Simulation summary

Compound	Case	Theory	Interatomic separation r(Pb-O) for the 6 O atoms closest to Pb [Å]	k_stretch(Pb–O) for the 6 nearest O atoms [eV/Å²]
magnesia	Pb atom occupying a Mg lattice site, net charge +2 e	PBEsol	2.14	8.5